Simulation summary

| Compound | Symmetry | Method | Remark | Energy of formation [eV/atom] |
|---|---|---|---|---|
| Hf2WTiO8 | Immm | GGA-PBEsol | - | -2.9 |
| Zn3CdSe3Te | P3m1 | PET-OMat-S (machine-learned potential) | - | -0.6 |
| Y3LuS4Te2 | C2 | PET-OMat-S (machine-learned potential) | - | -1.9 |
| CdAl2Ga6Pd6 | R-3 | MACE-MPA-0 (machine-learned potential) | - | -0.6 |
| V2Co4Si3Ge | Amm2 | PET-OMat-S (machine-learned potential) | - | -0.3 |
| Mn2NbHf | Fm-3m | r2SCAN meta-GGA | doubtful: it includes the strain energy of another functional's geometry | 0.0 |
| Mg4NiCu | P4/mcc | HSE06 hybrid DFT | doubtful: it includes the strain energy of another functional's geometry | -0.1 |
| TiSnPtSe6 | P312 | r2SCAN meta-GGA | doubtful: it includes the strain energy of another functional's geometry | -0.7 |
| Zn4Zr5Mg | P4/mmm | PET-OMat-S (machine-learned potential) | - | -0.2 |
| PtTeSe4 | P-1 | HSE06+D3(BJ) | doubtful: it includes the strain energy of another functional's geometry | -0.1 |
| CdZnAs2O7 | P1 | GGA-PBEsol | - | -1.3 |
| Ga4Zr4TiHf | P4/m | BLYP | doubtful: it includes the strain energy of another functional's geometry | -0.4 |
| strontium pyrotantalate | C2/m | WC | doubtful: it includes the strain energy of another functional's geometry | -3.1 |
| Mn5Co2 | C2/c | r2SCAN meta-GGA | - | 0.4 |
| HPbOI | Pnma | r2SCAN+rVV10 | doubtful: it includes the strain energy of another functional's geometry | -1.2 |
| InTl3Cu4Te8 | C2 | SOGGA | doubtful: it includes the strain energy of another functional's geometry | -0.1 |